{"compound": "MgMnF6", "space_group": "R-3", "method": "r2SCAN+U", "remark": "the magnetic order is undecided", "volume magnetization μ0M [T]": 0.37, "E(lowest non-FM order) − E(FM) [meV per magnetic atom]": 0.0}
{"compound": "KCoO2", "space_group": "I-42d", "method": "r2SCAN+U+rVV10", "volume magnetization μ0M [T]": 0.00}